Simulation summary

| formula | symmetry | method | remark | mixing enthalpy with respect to P-3m1 BaAlP2O8 and P-3m1 BaAlAs2O8 [meV/atom] |
|---|---|---|---|---|
| trigonal BaAlAsPO8 | P3m1 | r2SCAN | doubtful: the cell and its end members may not have kept one structure | 11.77 |